Simulation summary

Crystal	Space group	Case	Theory	Remark	Result
Os	No. 194	vacancy-trapped oxygen, relative to the vacancy-free host, O adjacent to 3 Os, H₂O as O source and H₂ as by-product	r2SCAN+rVV10 on rescaled r2SCAN geometries	not checked against measurements	dissolution energy neglecting zero-point vibrations 4.84 eV; zero-point-corrected dissolution energy (zero-point term from r²SCAN) 4.63 eV
Na_i in amorphous Ta₃N₅	-	charge state +1, E_F at midgap, averaged over the lowest-energy site of each cell	r2SCAN+rVV10 on r2SCAN geometries	not checked against measurements; a learned potential made the glass	formation energy with μ_Na = E(bulk Na) -2.73 eV; solution energy relative to a free sodium atom -3.87 eV